Computed values

| Crystal | System | Theory | Remark | Anharmonic vibrational frequency in the Morse approximation [cm-1] |
|---|---|---|---|---|
| (0001) face of beta-Si₃N₄ carrying 6.0 NH₂ sites and 6.0 NH sites per nm² | band of the N-H stretch of weakly hydrogen-bonded NH bonded to two Si (one mode per cell) at the reacting site after the step N-H* + Ru(EtCp)(dmpd) → N-Ru(EtCp)* + Hdmpd (dmpd = 2,4-dimethylpentadienyl), in-plane cell area of 1.5 nm² | r2SCAN+rVV10 | such values missed their lab check in r2SCAN+rVV10; the product may have lower forms; rough for a hydrogen-bonded group | 3230 |
| α-Al₂O₃(0001) (hydroxylated, bridging OH: 15.3 nm⁻²) | band of the O-H stretch of hydrogen-bonded OH bonded to two Al (the lower in wavenumber of 2 such; one mode per cell) at the reacting site after the step O-SiMe3* + ZnEt2 → O-ZnEt* + SiMe3Et (earlier: SiMe3(NMe2) binds at O-H and loses NMe2 as HNMe2), in-plane cell area of 1.4 nm² | r2SCAN+rVV10 | such values missed their lab check in r2SCAN+rVV10; the product may have lower forms; rough for a hydrogen-bonded group | 3277 |
| SiO₂(101) (α-cristobalite, 4.9 single silanols/nm²) | band of the O-H stretch of weakly hydrogen-bonded OH bonded to Si (the higher in wavenumber of 2 such; 2 modes per cell) at the reacting site before the step O-H* + SiMe3(NEt2) → O-SiMe2(NEt2)* + CH4, in-plane cell area of 1.6 nm² | r2SCAN+rVV10 | such values missed their lab check in r2SCAN+rVV10; rough for a hydrogen-bonded group | 3582 |
| hydroxyl-covered monoclinic HfO₂(001) with 7.6 bridged OH groups per nm² | band of the O-H stretch of hydrogen-bonded OH bonded to two Hf (3 modes per cell) at the reacting site before the step O-H* + MoO2Cl2 → O-MoO2Cl* + HCl, in-plane cell area of 1.1 nm² | r2SCAN+rVV10 | such values missed their lab check in r2SCAN+rVV10; rough for a hydrogen-bonded group | 3212 |
| GaN(101̄0) surface with each top-layer Ga capped by one NH₂ and each top-layer N by one H | band of the N-H stretch of hydrogen-bonded NH bonded to Ga and Hf (one mode per cell) at the reacting site after the step N-H* + HfCl4 → N-HfCl3* + HCl, in-plane cell area of 1.0 nm² | r2SCAN+rVV10 | the product may have lower forms; rough for a hydrogen-bonded group | 3050 |
| amorphous InGaZnO₄ surface model (OH coverage = 6.9 nm⁻²) | band of the O-H stretch of weakly hydrogen-bonded OH bonded to two Zn (one mode per cell) at the reacting site after the step O-AlCl2* + H2O → O-AlCl(OH)* + HCl (earlier: AlCl3 monomer binds at O-H and loses Cl as HCl), in-plane cell area of 1.2 nm² | r2SCAN+rVV10 | such values missed their lab check in r2SCAN+rVV10; one small patch, and a learned potential made the glass; noisy force constants; the product may have lower forms; rough for a hydrogen-bonded group | 3540 |